We ran r2SCAN on Sc7As3Se (P3m1) and found that its elongation of the equilibrium shape is 1.13, its flatness of the equilibrium shape is 1, its mean surface energy of the equilibrium shape is 0.89 J/m², its formation energy of a 5 nm particle is -0.958 eV per atom and its sphericity of the equilibrium shape is 0.93.

We ran a search for hops corrected in HSE06 (with a learned potential, which alone relaxed some or all structures) on Dy2O3 (#206) and found that its migration barrier for interstitial H in all three directions, by HSE06 is 0.68 eV.

We ran r²SCAN+D4 on the (30-1) surface of Nb3Te2Br4 (P-1) and found that its surface energy is 0.22 J/m².

When HfAs2 (#58) is calculated with r2SCAN, the volume is 19.2 Å³ per atom.

When Mg(BF4)F (C2/c) is calculated with HSE06, the calculated least direct gap is 10.05 eV.

We ran r2SCAN on a neutral Mn vacancy in Zn2MnTe3 (Cmc21) (Mn-rich) and found that its defect formation energy is 2.67 eV.

When the (01-18) surface plane of Ca2PbZrO6 (#148) is calculated with r2SCAN, the surface energy is 1.02 J/m².

When the (100) surface plane of SiBAsO6 (#5) (against: CdTe) is calculated with HSE06, as a correction to r²SCAN+rVV10, the ionisation energy by HSE06 is 10.78 eV and the electron affinity by HSE06 is 4.30 eV.

We ran HSE06, intrinsic part, bands filled at 300 K on BiAlGeO6 (#149) and found that its spin Hall conductivity in HSE06 is 2 ħ/e S/cm and its spin Hall conductivity in HSE06 with the spin along its own flow is 1 ħ/e S/cm.

We ran r2SCAN on Ba3MoO6 (#1) and found that its shear modulus is 36 GPa and its Young's modulus is 96 GPa.

We ran r²SCAN+rVV10 on Zn4CrN4S (#82) and found that its density is 5.39 g/cm³, its energy above competing phases is 65 meV/atom and its cohesive energy is 3.66 eV/atom.

When CuBe2AlO4 (P-3m1) is calculated with r²SCAN+U, the net moment is 0.00 μB per atom.